{"compound": "H/Ge(111) at a coverage of one H on every top-layer Ge atom", "system": "etch step (*Ge)2Ge(OH)2 + H2O(g) → (*Ge)Ge(OH)3 + *GeH (H2O breaking the Ge-Ge back bond; once the site has reacted with 1 H2O), in-plane cell area of 1.25 nm²", "method": "r²SCAN+rVV10", "d(Ge–O) of the new bond in the product [Å]": 1.79, "d(Ge–H) of the new bond in the product [Å]": 1.52}